Calculated properties

HSE06 run on C on Si's site with added H near the interface of nitrided SiO2 on the polar faces of 4H-SiC, 0.7 Å inside 4H-SiC at interface 1 with nitrided SiO₂ (Si face, (0001)) (remark: one site in one model; the passivant doesn't stay bonded at the defect; its depth differs with its charge) finished: net spin moment, q = +3 = 0.00 μ_B, Hirshfeld spin moment of the C atom carrying the most spin, charge state +3 = 0.23 μ_B